r2SCAN meta-GGA predicts that an In atom (with a share of the trapped electrons; neighbours O at 2.06, 2.20, 2.25, 2.26 and 2.42 Å; nearest metal In at 2.93 Å; 3.33 Å from the defect) at an O vacancy holding one H (charge -1; as H on metal; the missing O was bonded to 2 In and 1 Ga; nearest metals Ga at 1.9 Å, In at 2.3 Å, In at 2.3 Å, In at 3.3 Å and In at 3.5 Å) in In-Ga-Zn oxide (amorphous, 3:2:1 metal atomic ratio) (remark: not checked against measurements; a learned potential made the glass; it may ionize in a larger cell; metals trap two of the electrons, and in HSE06 such forms are almost never as stable as charge +1; without the cell's charged background, about 0.2 eV higher per unit of positive charge; with the core hole its sign may differ) has an initial-state In 1s binding-energy shift (relative to its element's mean in the defect-free film) of 0.12 eV and an initial-state In 1s binding-energy shift (relative to the same atom without the defect) of 0.21 eV.

r2SCAN meta-GGA gives an In atom (bonded to 5 O; 3.16 Å from the defect) at interstitial H (charge +1; as a hydroxyl; nearest metals Ga at 2.4 Å, In at 2.6 Å, Zn at 2.9 Å, In at 3.1 Å and In at 3.2 Å) in In-Ga-Zn oxide (amorphous, 5:1:6 metal atomic ratio) (remark: not checked against measurements; a learned potential made the glass; without the cell's charged background, about 0.2 eV higher per unit of positive charge; with the core hole its sign may differ) an initial-state In 1s binding-energy shift (relative to its element's mean in the defect-free film) of 0.31 eV and an initial-state In 1s binding-energy shift (relative to the same atom without the defect) of -0.03 eV.

r2SCAN meta-GGA gives an In atom (bonded to 6 O; 3.49 Å from the defect) at interstitial H (charge -1; as a hydroxyl; nearest metals In at 2.6 Å, In at 2.7 Å, In at 2.9 Å, In at 3.2 Å and In at 3.2 Å) in amorphous In2O3 (a-In2O3) (remark: not checked against measurements; a learned potential made the glass; metals trap two of the electrons, and in HSE06 such forms are almost never as stable as charge +1; includes a lasting rearrangement of the glass; without the cell's charged background, about 0.2 eV higher per unit of positive charge; with the core hole its sign may differ) an initial-state In 1s binding-energy shift (relative to its element's mean in the defect-free film) of 0.00 eV and an initial-state In 1s binding-energy shift (relative to the same atom without the defect) of 0.08 eV.

r2SCAN meta-GGA gives an In atom (bonded to 5 O and 1 H; to 5 O without the defect; 2.02 Å from the defect) at interstitial H (charge -1; as H on metal; nearest metals In at 1.9 Å, In at 2.0 Å, Zn at 2.9 Å, In at 3.1 Å and In at 3.1 Å) in indium zinc oxide (amorphous, 2 In per 1 Zn) (remark: not checked against measurements; a learned potential made the glass; usually not the lowest form at this charge; without the cell's charged background, about 0.2 eV higher per unit of positive charge; with the core hole its sign may differ) an initial-state In 1s binding-energy shift (relative to its element's mean in the defect-free film) of -0.21 eV and an initial-state In 1s binding-energy shift (relative to the same atom without the defect) of -0.06 eV.

r2SCAN meta-GGA predicts that an In atom (bonded to 6 O; 3.94 Å from the defect) at two interstitial H from a split H2 (charge 0; as one H on metal and a hydroxyl; the metals nearest to either H are In at 1.9 Å, In at 2.4 Å, Ga at 2.4 Å, In at 2.5 Å and In at 2.9 Å) in amorphous In-Ga oxide (In:Ga = 3:1) (remark: not checked against measurements; a learned potential made the glass; with the core hole its sign may differ) has an initial-state In 1s binding-energy shift (relative to its element's mean in the defect-free film) of -0.09 eV and an initial-state In 1s binding-energy shift (relative to the same atom without the defect) of 0.06 eV.

r2SCAN meta-GGA gives an In atom (with a share of the trapped electrons; neighbours O at 2.06, 2.14, 2.26 and 2.35 Å; nearest metal Ga at 2.60 Å; 3.8 Å from the defect) at interstitial H (charge -1; as a hydroxyl; nearest metals Zn at 2.3 Å, Zn at 2.4 Å, Zn at 2.6 Å, Ga at 2.8 Å and Ga at 3.5 Å) in In-Ga-Zn oxide (amorphous, 1:2:1 metal atomic ratio) (remark: not checked against measurements; a learned potential made the glass; metals trap two of the electrons, and in HSE06 such forms are almost never as stable as charge +1; includes a lasting rearrangement of the glass; without the cell's charged background, about 0.2 eV higher per unit of positive charge; with the core hole its sign may differ) an initial-state In 1s binding-energy shift (relative to its element's mean in the defect-free film) of 0.17 eV and an initial-state In 1s binding-energy shift (relative to the same atom without the defect) of 0.25 eV.

r2SCAN meta-GGA predicts that an In atom (bonded to 5 O; 3.85 Å from the defect) at interstitial H (charge -1; as a hydroxyl; nearest metals Ga at 2.5 Å, Ga at 2.6 Å, In at 2.7 Å, In at 3.2 Å and Ga at 3.2 Å) in indium gallium oxide (amorphous, 1 In per 2 Ga) (remark: not checked against measurements; a learned potential made the glass; metals trap two of the electrons, and in HSE06 such forms are almost never as stable as charge +1; without the cell's charged background, about 0.2 eV higher per unit of positive charge; with the core hole its sign may differ) has an initial-state In 1s binding-energy shift (relative to its element's mean in the defect-free film) of 0.20 eV and an initial-state In 1s binding-energy shift (relative to the same atom without the defect) of 0.07 eV.

r2SCAN meta-GGA predicts that an In atom (bonded to 5 O; 3.74 Å from the defect) at an O vacancy with one H 2.3 Å away (charge -1; as H on metal; the missing O was bonded to 2 In and 1 Zn; the metals nearest to the vacant site are In at 1.6 Å, In at 1.8 Å, Zn at 2.3 Å, Zn at 2.8 Å and Zn at 3.3 Å) in amorphous In-Ga-Zn oxide (In:Ga:Zn = 2:1:2) (remark: not checked against measurements; a learned potential made the glass; metals trap two of the electrons, and in HSE06 such forms are almost never as stable as charge +1; without the cell's charged background, about 0.2 eV higher per unit of positive charge; with the core hole its sign may differ) has an initial-state In 1s binding-energy shift (relative to its element's mean in the defect-free film) of 0.23 eV and an initial-state In 1s binding-energy shift (relative to the same atom without the defect) of 0.07 eV.

r2SCAN meta-GGA gives an In atom (bonded to 6 O; 2.70 Å from the defect) at interstitial H (charge +1; as a hydroxyl; nearest metals Zn at 2.2 Å, In at 2.6 Å, In at 2.7 Å, In at 2.7 Å and In at 2.9 Å) in indium zinc oxide (amorphous, 1 In per 1 Zn) (remark: not checked against measurements; a learned potential made the glass; without the cell's charged background, about 0.2 eV higher per unit of positive charge; with the core hole its sign may differ) an initial-state In 1s binding-energy shift (relative to its element's mean in the defect-free film) of 0.06 eV and an initial-state In 1s binding-energy shift (relative to the same atom without the defect) of 0.13 eV.

r2SCAN meta-GGA predicts that an In atom (with a share of the trapped electrons; neighbours O at 2.13, 2.21, 2.28 and 2.31 Å; nearest metal Ga at 2.60 Å; 1.92 Å from the defect) at an O vacancy with one H 3.2 Å away (charge -1; as H on metal; the missing O was bonded to 2 In, 1 Ga and 1 Zn; the metals nearest to the vacant site are Ga at 1.5 Å, In at 1.9 Å, In at 2.1 Å, Ga at 3.7 Å and In at 3.8 Å) in In-Ga-Zn oxide (amorphous, 4:1:1 metal atomic ratio) (remark: not checked against measurements; a learned potential made the glass; it may ionize in a larger cell; metals trap two of the electrons, and in HSE06 such forms are almost never as stable as charge +1; includes a lasting rearrangement of the glass; without the cell's charged background, about 0.2 eV higher per unit of positive charge; with the core hole its sign may differ) has an initial-state In 1s binding-energy shift (relative to its element's mean in the defect-free film) of 0.35 eV and an initial-state In 1s binding-energy shift (relative to the same atom without the defect) of 0.26 eV.

r2SCAN meta-GGA predicts that an In atom (bonded to 6 O; 3.86 Å from the defect) at an O vacancy with one H 2.4 Å away (charge -1; as H on metal; the missing O was bonded to 2 In, 1 Ga and 1 Zn; the metals nearest to the vacant site are In at 1.5 Å, In at 1.8 Å, Zn at 2.6 Å, Ga at 2.9 Å and Zn at 3.7 Å) in In-Ga-Zn oxide (amorphous, 5:1:3 metal atomic ratio) (remark: not checked against measurements; a learned potential made the glass; it may ionize in a larger cell; metals trap two of the electrons, and in HSE06 such forms are almost never as stable as charge +1; without the cell's charged background, about 0.2 eV higher per unit of positive charge; with the core hole its sign may differ) has an initial-state In 1s binding-energy shift (relative to its element's mean in the defect-free film) of -0.34 eV and an initial-state In 1s binding-energy shift (relative to the same atom without the defect) of -0.25 eV.

r2SCAN meta-GGA gives an In atom (neighbours O at 2.08, 2.14, 2.15 and 2.18 Å; H at 1.87 Å; nearest metal In at 3.10 Å; 1.87 Å from the defect) at an O vacancy holding two H (charge 0; as two H on metals; the missing O was bonded to 2 In and 2 Zn; nearest metals In at 2.1 Å, Zn at 2.2 Å, Zn at 2.4 Å, In at 2.8 Å and Zn at 3.0 Å) in indium zinc oxide (amorphous, 1 In per 2 Zn) (remark: not checked against measurements; a learned potential made the glass; includes a lasting rearrangement of the glass; with the core hole its sign may differ) an initial-state In 1s binding-energy shift (relative to its element's mean in the defect-free film) of 0.20 eV and an initial-state In 1s binding-energy shift (relative to the same atom without the defect) of 0.42 eV.